Simulation summary

compound  symmetry  method  average volume per atom [Å³/atom]
CaZnO₂  No. 63  rigid-ion Morse (force field)  12.4
SrCuYSe₃  No. 11  PET-OMAD-S+D3(BJ) (machine-learned potential)  23.3